Formula; Space group; Functional; Shear modulus [GPa]; Modulus of elasticity in tension [GPa]; Poisson's coefficient ν; Density ρ [g/cm^3]; B [GPa]; Universal anisotropic index
BiInS; C2/m; r2SCAN+rVV10; 9.8; 25.3; 0.28; 6.59; 17.1; 5.2
In₂GeSe; I4̄2d, no. 122; r2SCAN+rVV10; 21.5; 56.6; 0.31; 5.42; 50.6; 0.86
Ca₃Pd₃Ge₂ (calcium palladium germanide); Pnma, no. 62; DFT-r2SCAN; 26.1; 69.2; 0.33; 5.69; 65.9; 0.13
intermetallic Y₃Pd₁₂Bi; P4/mmm, no. 123; DFT-r2SCAN; 56.3; 149; 0.32; 10.6; 140; 0.26
Pd₇InSi₂ (palladium indium silicide); I4/mmm, no. 139; DFT-r2SCAN; 54.6; 148; 0.35; 9.79; 169; 0.75
Mg2IrPd; P4/mmm; DFT-r2SCAN; 64.1; 165; 0.29; 9.51; 128; 0.41
ordered Hf₀.₅Ti₀.₅Rh; P4/mmm, no. 123; DFT-r2SCAN; 43.3; 121; 0.40; 11.2; 193; 0.21
IrGa2Al; Cmcm; DFT-r2SCAN; 28.7; 80.2; 0.40; 9.35; 120; 12
CaAu4Zn2Ga; R-3m; DFT-r2SCAN; 13.4; 38.0; 0.42; 11.4; 71.3; 4.9
intermetallic MnFeRh₄Al₂; P4/mmm, no. 123; DFT-r2SCAN; 115; 291; 0.27; 8.91; 210; 0.08
SrGeP₂; I4̄2d, no. 122; DFT-r2SCAN; 11.9; 33.1; 0.40; 3.79; 45.9; 33
intermetallic TaFeRuAl; F4̄3m, no. 216; DFT-r2SCAN; 148; 371; 0.25; 11.1; 247; 0.00
Sc₆Se₅S; C2/m, no. 12; DFT-r2SCAN; 51.3; 128; 0.25; 4.80; 84.4; 0.39
intermetallic Ca₄AuSn₃; P4/mmm, no. 123; DFT-r2SCAN; 26.4; 66.4; 0.26; 5.52; 45.7; 0.06
intermetallic Y₂PdZn₃Ga₄; P4̄m2, no. 115; DFT-r2SCAN; 39.0; 103; 0.32; 7.00; 92.3; 0.24
intermetallic TiNb₂Bi; Cmcm, no. 63; DFT-r2SCAN; 40.1; 107; 0.34; 9.16; 111; 0.56
Ti2NbNi2Al5; P4/mbm; DFT-r2SCAN; 83.5; 210; 0.26; 4.98; 146; 0.36
intermetallic CaLa₂Pd₃; P4/mmm, no. 123; DFT-r2SCAN; 20.1; 54.4; 0.36; 7.41; 63.5; 0.43
Na₆PbI₈ (sodium lead iodide); Fm3̄m, no. 225; r2SCAN+rVV10; 9.7; 24.3; 0.26; 4.31; 16.5; 0.44
Sr₃TeO₆; P2₁/c, no. 14; DFT-r2SCAN; 54.0; 140; 0.29; 5.42; 113; 0.46
intermetallic NiRhIr₂; Pmm2, no. 25; DFT-r2SCAN; 166; 422; 0.27; 17.1; 303; 0.49
FeTiTe₃ (iron titanium telluride); P2₁/m, no. 11; r2SCAN+rVV10; 14.9; 37.3; 0.25; 5.96; 24.0; 1.3
intermetallic SrLa₃Ru; Pm3̄m, no. 221; DFT-r2SCAN; 15.4; 40.6; 0.32; 5.38; 36.7; 0.00
Sr2CaGa4; Immm; DFT-r2SCAN; 22.5; 56.1; 0.25; 4.24; 36.4; 0.48